Computed values

Pu4Cl5F4 (space group I4/m) by r²SCAN+U -> 6d-projected electron count per Pu site in the occupied bands 1.0, barycentre of the filled part of the Pu 6d band referenced to the Fermi energy -6.97 eV, 5f-projected electron count per Pu site in the occupied bands 5.8, barycentre of the filled part of the Pu 5f band referenced to the Fermi energy -1.01 eV, 3p-projected electron count per Cl site in the occupied bands 5.3, barycentre of the filled part of the Cl 3p band referenced to the Fermi energy -6.08 eV
TlNiInF6 (space group P312) by r²SCAN+U -> 6s-projected electron count per Tl site in the occupied bands 1.9, Tl 6s-band center vs. VBM (occupied states) -1.56 eV, 6p-projected electron count per Tl site in the occupied bands 0.3, Tl 6p-band center vs. VBM (occupied states) -3.19 eV, 3d-projected electron count per Ni site in the occupied bands 8.1, Ni 3d-band center vs. VBM (occupied states) -1.98 eV
Lu3Ru2Hg (space group P4/mmm) by r²SCAN -> 5d-projected electron count per Hg site in the occupied bands 9.8, barycentre of the filled part of the Hg 5d band referenced to the Fermi energy -7.84 eV
LaPdPtSb2 (space group P4/nmm) by r²SCAN -> 5d-projected electron count per La site in the occupied bands 2.1, barycentre of the filled part of the La 5d band referenced to the Fermi energy -2.59 eV, 4f-projected electron count per La site in the occupied bands 0.2, barycentre of the filled part of the La 4f band referenced to the Fermi energy -1.73 eV, 4d-projected electron count per Pd site in the occupied bands 9.4, barycentre of the filled part of the Pd 4d band referenced to the Fermi energy -3.24 eV